Calculated properties

ordered Si0.5Ge0.25Sn0.25 in Pmm2, +4.5% (001) biaxial strain by GFN1-xTB (tight binding) -> average volume per atom 25.4 Å³/atom
KAgH3 in I4/mmm by PBEsol -> average volume per atom 12.5 Å³/atom